1. SiO2, recoiling O atom, α-quartz structure, bonded to 2 Si, 180-atom cell at 0 K, kicked along [0.1 0.09 -0.19 1], 54° from pointing at a bonded neighbour, on a line that passes 1.3 Å from the Si atom 1.0 Å ahead: r²SCAN molecular dynamics (remark: this method missed its lab check in oxides) displacement threshold energy E$_d$ for creating a stable defect of any kind 15.0 eV, displacement threshold T$_d$ for generating any Frenkel pair 15.0 eV
2. AlN (P63mc), recoiling Al atom, wurtzite structure, bonded to 4 N, 192-atom cell at 0 K, kicked about 3° off the line of one of its bonds, towards that neighbour, 3° from pointing at a bonded neighbour, 108° from the c axis, on a line that passes 0.1 Å from the N atom 1.9 Å ahead: r²SCAN molecular dynamics (remark: not checked against measurements) displacement threshold energy E$_d$ for creating a stable defect of any kind 19.7 eV, displacement threshold T$_d$ for generating any Frenkel pair 19.7 eV
3. SiGe (No. 216), PKA on the Ge sublattice, PKA bonded to 4 Si, 144-atom supercell, T = 0 K, recoil about 3° off [100] and 52° from the direction to a bonded neighbor, impact parameter 1.8 Å with the Si atom 4.2 Å ahead: r²SCAN molecular dynamics (remark: not checked against measurements) displacement threshold energy E$_d$ for creating a stable defect of any kind 16.4 eV, displacement threshold T$_d$ for generating any Frenkel pair 16.4 eV
4. silicon (Si) (No. 227), PKA on the Si sublattice, PKA coordinated by 4 Si, 144-atom supercell, 0 K, recoil direction [0.84 -0.49 -1], 15° from the direction to a bonded neighbor, impact parameter 0.6 Å with the Si atom 2.3 Å ahead: r²SCAN molecular dynamics (remark: not checked against measurements; may be too low, as the damage wasn't relaxed) displacement threshold energy E$_d$ for creating a stable defect of any kind 13.7 eV, displacement threshold T$_d$ for generating any Frenkel pair 13.7 eV
5. Ge (Fd-3m), recoiling Ge atom, bonded to 4 Ge, 144-atom cell at 0 K, kicked along [-1 -0.32 -0.49], 54° from pointing at a bonded neighbour, on a line that passes 0.6 Å from the Ge atom 4.7 Å ahead: r²SCAN molecular dynamics (remark: not checked against measurements) displacement threshold energy E$_d$ for creating a stable defect of any kind 13.7 eV, displacement threshold T$_d$ for generating any Frenkel pair 13.7 eV
6. disilicon dinitride oxide (Si$_2$N$_2$O), PKA on the O sublattice, 200-atom sinoite supercell with a > b > c at 0 K, struck atom 2-fold coordinated by Si, momentum directed away from a bond partner and tilted approx. 3° from that bond, at 29° to the direction of a bonded atom and 99° to the c axis, initial line of flight passing 0.5 Å from the N atom 2.7 Å ahead: r²SCAN molecular dynamics (remark: this method missed its lab check in oxides) displacement threshold energy E$_d$ for creating a stable defect of any kind 19.7 eV, displacement threshold T$_d$ for generating any Frenkel pair 19.7 eV
7. Al2O3, recoiling O atom, corundum structure, bonded to 4 Al, 190-atom cell at 0 K, kicked along [-0.57 1 -0.43 -0.25], 48° from pointing at a bonded neighbour, on a line that passes 1.1 Å from the O atom 4.5 Å ahead: r²SCAN molecular dynamics (remark: this method missed its lab check in oxides) displacement threshold energy E$_d$ for creating a stable defect of any kind 31.1 eV, displacement threshold T$_d$ for generating any Frenkel pair 31.1 eV
8. carbon (C) (No. 227), PKA on the C sublattice, PKA bonded to 4 C, 184-atom supercell, T = 0 K, recoil about 3° off [$\bar{1}$$\bar{1}$$\bar{1}$] and 69° from the direction to a bonded neighbor, impact parameter 0.2 Å with the C atom 4.6 Å ahead: r²SCAN molecular dynamics (remark: not checked against measurements) displacement threshold energy E$_d$ for creating a stable defect of any kind 31.1 eV, displacement threshold T$_d$ for generating any Frenkel pair 31.1 eV